Computed values

Compound  Symmetry  Case  Method  Result  experiment
PtPdGeSi  Pmn21  +1% uniaxial strain along [001]  PET-OMat-S (machine-learned potential)  volume 16.0 Å³/atom  -
rhombohedral GaSc4N5  R-3m  -  r2SCAN meta-GGA  volume 11.1 Å³/atom  -
LiCl  F-43m  -  r²SCAN+D4  calculated smallest direct gap 6.759 eV  LiCl (NaCl structure, Fm-3m): band gap 9.4 eV
monoclinic Sn4AgAuNi4  Pm  -  SevenNet-l3i5 (machine-learned potential)  energy of formation -0.17 eV/atom  -